Task: estimate the r2SCAN result for an O atom (bonded to 1 Ga and 2 Zn; 3.75 Å from the defect) at an O vacancy (charge +2; the missing O was bonded to 1 In, 1 Ga and 1 Zn; nearest metals In at 2.3 Å, Zn at 2.4 Å, Ga at 2.7 Å, Zn at 2.9 Å and Zn at 3.5 Å) in InGaZnO₄ in a low-density amorphous state at 4.75 g/cm³ (remark: such values missed their lab check; a learned potential made the glass; includes a lasting rearrangement of the glass).
Answer: C_Q(¹⁷O) 4.72 MHz and electric-field-gradient (EFG) asymmetry η 0.69

Task: estimate the HSE06 on r2SCAN geometries result for an O atom (bonded to 4 In; 3.43 Å from the defect) at an O vacancy (charge +2; the missing O was bonded to 3 In and 1 Zn; nearest metals Zn at 2.3 Å, In at 2.3 Å, In at 2.4 Å, In at 2.7 Å and Zn at 3.1 Å) in non-crystalline In–Ga–Zn oxide with [In]:[Ga]:[Zn] = 10:1:1 (remark: such values missed their lab check; a learned potential made the glass; the sign means little, as η is near 1).
Answer: C_Q(¹⁷O) -1.54 MHz

Q: What does LAK on r2SCAN geometries give for an O atom (bonded to 1 In and 2 Ga; 2.77 Å from the defect) at an O vacancy holding one H (charge -1; as H on metal; the missing O was bonded to 2 In and 1 Ga; nearest metals Ga at 1.8 Å, In at 2.2 Å, In at 2.2 Å, Ga at 3.4 Å and In at 3.5 Å) in non-crystalline In–Ga–Zn oxide with [In]:[Ga]:[Zn] = 2:3:1 (remark: such values missed their lab check; a learned potential made the glass; it may ionize in a larger cell; metals trap two of the electrons, and in HSE06 such forms are almost never as stable as charge +1; includes a lasting rearrangement of the glass)?
A: The C_Q(¹⁷O) is 4.54 MHz.

Q: What does r2SCAN give for an O atom (bonded to 2 In, 1 Ga and 1 Zn at 2.03 to 2.22 Å) in non-crystalline In–Ga–Zn oxide with [In]:[Ga]:[Zn] = 2:1:1 (defect-free, quenched sample 1) (remark: such values missed their lab check; a learned potential made the glass)?
A: The C_Q(¹⁷O) is -2.97 MHz and the electric-field-gradient (EFG) asymmetry η is 0.24.

Task: estimate the r2SCAN result for an O atom (bonded to 2 In and 2 Zn; 2.80 Å from the defect) at an O vacancy holding one H (charge -1; as H on metal; the missing O was bonded to 1 In and 3 Zn; nearest metals Zn at 1.5 Å, Zn at 2.0 Å, Zn at 2.1 Å, In at 2.1 Å and In at 3.5 Å) in amorphous In-Zn mixed oxide with a molar In-to-Zn ratio of 1:3 (remark: such values missed their lab check; a learned potential made the glass; it may ionize in a larger cell; metals trap two of the electrons, and in HSE06 such forms are almost never as stable as charge +1).
Answer: C_Q(¹⁷O) 4.08 MHz and electric-field-gradient (EFG) asymmetry η 0.48

Q: What does HSE06 on r2SCAN geometries give for an O atom (bonded to 1 In, 1 Ga and 1 Zn; 3.36 Å from the defect) at interstitial H (charge -1; as H on metal; nearest metals Zn at 1.8 Å, In at 1.8 Å, Ga at 2.6 Å, Zn at 2.9 Å and Zn at 3.0 Å) in amorphous In-Ga-Zn oxide (In:Ga:Zn = 1:3:2) (remark: such values missed their lab check; a learned potential made the glass; usually not the lowest form at this charge)?
A: The C_Q(¹⁷O) is 5.97 MHz.

Q: What does LAK on r2SCAN geometries give for an O atom (bonded to 2 In and 2 Zn; 3.75 Å from the defect) at an O vacancy (charge +2; the missing O was bonded to 2 In and 2 Zn; nearest metals Zn at 1.9 Å, In at 2.2 Å, In at 2.3 Å, Zn at 2.6 Å and Ga at 3.2 Å) in non-crystalline In–Ga–Zn oxide with [In]:[Ga]:[Zn] = 5:1:6 (remark: such values missed their lab check; a learned potential made the glass)?
A: The C_Q(¹⁷O) is 2.17 MHz.

Q: What does r2SCAN with semicore states give for an O atom (bonded to 3 In and 1 Zn at 2.11 to 2.18 Å) in amorphous In-Zn oxide (In:Zn = 1:2) (defect-free, quenched sample 1) (remark: such values missed their lab check; a learned potential made the glass; the sign means little, as η is near 1)?
A: The C_Q(¹⁷O) is 2.15 MHz.

Q: What does r2SCAN give for an O atom (bonded to 1 Ga and 3 Zn; 3.93 Å from the defect) at interstitial H (charge -1; as H on metal; nearest metals Zn at 1.7 Å, In at 1.9 Å, Zn at 2.3 Å, Zn at 2.9 Å and Ga at 3.1 Å) in non-crystalline In–Ga–Zn oxide with [In]:[Ga]:[Zn] = 1:1:2 (remark: such values missed their lab check; a learned potential made the glass; usually not the lowest form at this charge; includes a lasting rearrangement of the glass; the sign means little, as η is near 1)?
A: The C_Q(¹⁷O) is -2.40 MHz and the electric-field-gradient (EFG) asymmetry η is 0.97.

Task: estimate the HSE06 on r2SCAN geometries result for an O atom (bonded to 1 In and 3 Zn; 2.67 Å from the defect) at an O vacancy (charge +2; the missing O was bonded to 4 Zn; nearest metals Zn at 2.0 Å, Zn at 2.1 Å, Zn at 2.2 Å, Zn at 2.8 Å and Zn at 3.3 Å) in non-crystalline In–Ga–Zn oxide with [In]:[Ga]:[Zn] = 1:1:4 (remark: such values missed their lab check; a learned potential made the glass).
Answer: C_Q(¹⁷O) -1.59 MHz

Task: estimate the r2SCAN result for an O atom (bonded to 3 In and 1 Zn; 2.79 Å from the defect) at an O vacancy holding one H (charge +1; as H on metal; the missing O was bonded to 3 In and 1 Zn; nearest metals Zn at 1.9 Å, In at 2.2 Å, In at 2.6 Å, In at 2.7 Å and Zn at 2.7 Å) in amorphous In-Zn mixed oxide with a molar In-to-Zn ratio of 1:1 (remark: such values missed their lab check; a learned potential made the glass).
Answer: C_Q(¹⁷O) 2.95 MHz and electric-field-gradient (EFG) asymmetry η 0.71

Q: What does HSE06 on r2SCAN geometries give for an O atom (bonded to 3 In; 3.46 Å from the defect) at an O vacancy (charge +2; the missing O was bonded to 3 In; nearest metals In at 2.3 Å, In at 2.4 Å, In at 2.5 Å, In at 2.8 Å and Ga at 3.7 Å) in amorphous In-Ga mixed oxide with a molar In-to-Ga ratio of 3:1 (remark: such values missed their lab check; a learned potential made the glass)?
A: The C_Q(¹⁷O) is 5.03 MHz.

Q: What does LAK on r2SCAN geometries give for an O atom (bonded to 3 In and 1 Ga; 2.73 Å from the defect) at an O vacancy (charge +2; the missing O was bonded to 2 In and 2 Zn; nearest metals In at 2.2 Å, Zn at 2.3 Å, Zn at 2.4 Å, In at 2.5 Å and In at 3.4 Å) in non-crystalline In–Ga–Zn oxide with [In]:[Ga]:[Zn] = 4:2:3 (remark: such values missed their lab check; a learned potential made the glass)?
A: The C_Q(¹⁷O) is -3.03 MHz.

Q: What does LAK on r2SCAN geometries give for an O atom (bonded to 3 In; to 3 In and 1 Zn without the defect; 1.94 Å from the defect) at an O vacancy (charge +2; the missing O was bonded to 3 In and 1 Zn; nearest metals Zn at 2.1 Å, In at 2.5 Å, In at 2.8 Å, In at 2.9 Å and Zn at 3.2 Å) in non-crystalline In–Ga–Zn oxide with [In]:[Ga]:[Zn] = 5:1:3 (remark: such values missed their lab check; a learned potential made the glass; includes a lasting rearrangement of the glass)?
A: The C_Q(¹⁷O) is 5.23 MHz.

Q: What does LAK on r2SCAN geometries give for an O atom (bonded to 1 In and 2 Ga at 1.85 to 2.15 Å) in non-crystalline In–Ga–Zn oxide with [In]:[Ga]:[Zn] = 2:2:1 (defect-free, quenched sample 7) (remark: such values missed their lab check; a learned potential made the glass)?
A: The C_Q(¹⁷O) is 4.88 MHz.

Q: What does LAK on r2SCAN geometries give for an O atom (bonded to 2 In and 1 Ga at 1.95 to 2.27 Å) in amorphous In-Ga oxide (In:Ga = 1:2) (defect-free, quenched sample 1) (remark: such values missed their lab check; a learned potential made the glass)?
A: The C_Q(¹⁷O) is 4.88 MHz.

Task: estimate the HSE06 on r2SCAN geometries result for an O atom (bonded to 1 In and 2 Ga; 2.42 Å from the defect) at interstitial H (charge +1; as a hydroxyl; nearest metals In at 2.5 Å, In at 2.7 Å, Ga at 3.0 Å, In at 3.2 Å and In at 3.3 Å) in amorphous In-Ga-Zn oxide (In:Ga:Zn = 1:4:1) (remark: such values missed their lab check; a learned potential made the glass).
Answer: C_Q(¹⁷O) 4.56 MHz

Task: estimate the LAK on r2SCAN geometries result for an O atom (bonded to 2 In and 2 Zn; 2.63 Å from the defect) at an O vacancy (charge 0; the missing O was bonded to 2 In, 1 Ga and 1 Zn; nearest metals Ga at 1.5 Å, In at 1.9 Å, Zn at 2.0 Å, In at 2.6 Å and Ga at 3.0 Å) in non-crystalline In–Ga–Zn oxide with [In]:[Ga]:[Zn] = 3:1:2 (remark: such values missed their lab check; a learned potential made the glass).
Answer: C_Q(¹⁷O) 2.77 MHz

Task: estimate the HSE06 on r2SCAN geometries result for an O atom (bonded to 1 In and 3 Zn at 1.91 to 2.20 Å) in non-crystalline In–Ga–Zn oxide with [In]:[Ga]:[Zn] = 2:1:3 (defect-free, quenched sample 2) (remark: such values missed their lab check; a learned potential made the glass).
Answer: C_Q(¹⁷O) 3.27 MHz

Task: estimate the LAK on r2SCAN geometries result for an O atom (bonded to 1 In, 1 Ga and 1 Zn; 1.61 Å from the defect) at interstitial H (charge +1; as a hydroxyl; nearest metals Ga at 2.4 Å, In at 2.6 Å, In at 2.6 Å, Zn at 2.7 Å and Zn at 2.9 Å) in amorphous In-Ga-Zn oxide (In:Ga:Zn = 1:3:6) (remark: such values missed their lab check; a learned potential made the glass).
Answer: C_Q(¹⁷O) -4.59 MHz

Task: estimate the HSE06 on r2SCAN geometries result for an O atom (bonded to 4 Zn; 3.42 Å from the defect) at an O vacancy holding two H (charge +2; as one H on metal and a hydroxyl; the missing O was bonded to 1 In and 3 Zn; nearest metals Zn at 1.9 Å, Zn at 2.2 Å, In at 2.3 Å, Zn at 2.8 Å and Zn at 3.1 Å) in amorphous In-Zn mixed oxide with a molar In-to-Zn ratio of 1:5 (remark: such values missed their lab check; a learned potential made the glass).
Answer: C_Q(¹⁷O) -2.23 MHz

Q: What does r2SCAN give for an O atom (bonded to 3 Ga; 2.75 Å from the defect) at an O vacancy holding one H (charge -1; as H on metal; the missing O was bonded to 3 Ga; nearest metals Ga at 1.6 Å, Ga at 1.9 Å, Ga at 2.4 Å, Ga at 3.2 Å and Ga at 3.5 Å) in amorphous Ga2O3 (remark: such values missed their lab check; a learned potential made the glass; metals trap two of the electrons, and in HSE06 such forms are almost never as stable as charge +1; the sign means little, as η is near 1)?
A: The C_Q(¹⁷O) is -3.22 MHz and the electric-field-gradient (EFG) asymmetry η is 0.96.

Task: estimate the HSE06 on r2SCAN geometries result for an O atom (bonded to 3 In; 2.81 Å from the defect) at interstitial H (charge -1; as a hydroxyl; nearest metals In at 2.6 Å, In at 2.7 Å, In at 3.0 Å, In at 3.1 Å and In at 3.2 Å) in In₂O₃ in the amorphous phase (remark: such values missed their lab check; a learned potential made the glass; it may ionize in a larger cell; metals trap two of the electrons, and in HSE06 such forms are almost never as stable as charge +1; includes a lasting rearrangement of the glass).
Answer: C_Q(¹⁷O) 5.65 MHz

Task: estimate the r2SCAN result for an O atom (bonded to 4 In; 3.53 Å from the defect) at an O vacancy holding one H (charge +1; as H on metal; the missing O was bonded to 3 In; nearest metals In at 2.1 Å, In at 2.3 Å, In at 2.5 Å, In at 3.1 Å and In at 3.2 Å) in amorphous In-Zn mixed oxide with a molar In-to-Zn ratio of 5:1 (remark: such values missed their lab check; a learned potential made the glass).
Answer: C_Q(¹⁷O) 3.05 MHz and electric-field-gradient (EFG) asymmetry η 0.64